First-principles data

When TiF2 adsorbed on Al-terminated γ-TiAl(110) precovered with 17.5 Al per nm² (in-plane cell area 1.37 nm²) is calculated with RPBE//rev-vdW-DF2 (remark: the same calculation in rev-vdW-DF2 missed its lab check on clean surfaces; may include the slab's own magnetism), the ΔΔE_ads vs. clean surface (positive = weaker binding) is 0.44 eV.

When a Sn-on-Ga substitution (Sn$_\text{Ga}$) in ordered Ga$_{0.875}$Al$_{0.125}$As (F$\bar{4}$3m) (ordered alloy, Wyckoff position 4a, coordinated by 4 As at an average distance of 2.46 Å, chemical potentials referenced to the elemental phases) is calculated with HSE06 hybrid DFT (remark: not checked against measurements), the formation energy for E$_F$ in the middle of the band gap is 0.99 eV, the q minimizing the formation energy E$_f$(q) at E$_F$ = E$_g$/2 above the VBM is 1 e and the defect formation energy ΔH$_D$,q (q = +1, E$_F$ = E$_V$) is 0.25 eV.

When the aqueous cleavage of the Si-N bond of Si(SiH3)2(NH2)-NHSiH3 (a cluster model of silicon-rich nitride) by F⁻ (microsolvated by 3 extra waters, 1 mol/L etchant, associative route) is calculated with r2SCAN-D4/SMD//B3LYP-D4 (remark: this method missed its lab check; no saddle was found, so a constrained structure stands in for it), the relative Gibbs energy of TS3 (Si-N scission, 25 °C, separated reactants = 0) is 70.7 kJ mol⁻¹.

We ran HSE06 hybrid DFT on a Si dangling bond (backed by two O and one Si) with added OH near the interface of SiO2 on Si(001) (model 2) (0.9 Å into the amorphous SiO2 from interface 1) (remark: one site in one model; the defect moves or rebonds away from this site; the site was built around H, so may be tight; a lower structure may be missing; not checked against measurements) and found that its binding energy of OH (positive for bound) referenced to the free OH radical, E$_F$ at the valence-band maximum of Si is 3.62 eV, its energy to remove the bound OH as a free radical, with E$_F$ at mid-gap of Si is 4.18 eV and its passivation energy relative to a free OH radical (positive for binding), E$_F$ at the conduction-band edge of Si is 4.75 eV.